Crystal & Symmetry & Functional & Computed energy band gap [eV] \\
\hline
TiTa$_{2}$Pt & Ama2 & r2SCAN+SOC & 0.00 \\